1. bare amorphous HfO2 surface, reaction Hf* + MoF6(g) → [1 Mo in Hf's place, with 2 F adsorbed]* + HfF4(g) at a top Hf atom (originally bonded to 5 O), 1.19 nm² slab cell: HSE06-D3(BJ)//r2SCAN+rVV10 (remark: not checked against measurements; one patch of a glass that a learned potential made) ΔE_conv -4.07 eV